DFT results

Crystal, Symmetry, Case, Theory, WF [eV]
Ni6Ge2Si, P-62m, "(10-10) surface, without spin polarization", r2SCAN, 4.83
Al8Mg3Sr3, Immm, (013) surface, r2SCAN, 3.02
Nd2Pr3Ge3, P63/mcm, (10-12) surface, r2SCAN, 3.14
Ni2In3, P-3m1, "(0001) surface, no spin", r2SCAN, 4.28
PtPd2Rh4, R-3m, (0001) surface, r2SCAN, 5.28
LaB2C2, P4/mbm, (101) surface, r2SCAN, 2.58
Th2O2S, P-3m1, (0001) surface, r2SCAN, 2.08
Hf2KS4, P21/m, (12-2) surface, r2SCAN, 3.42
NiCu2Si, Cmce, "(101) surface, without spin polarization", r2SCAN, 4.75
SnTiRh2, I4/mmm, (111) surface, r2SCAN, 4.29
Fe8Ga, R-3, (10-10) surface, r2SCAN, 4.77
Ga2Pt2Ba5O5, P4/mmm, (112) surface, r2SCAN, 1.95
Al3WSc2, R-3m, (02-21) surface, r2SCAN, 3.75
CdPt, Pmma, (100) surface, r2SCAN, 4.72
La3Ca2N4, C2/m, (31-2) surface, r2SCAN, 2.27
IrAc3C4, C2/m, (100) surface, r2SCAN+rVV10, 3.00